Simulation summary

At the r2SCAN+D4 level, CsRbAs2H2 (space group Cm) shows a ΔE_mix vs. C2/m CsAsH and C2/m RbAsH of 5.767 meV atom⁻¹.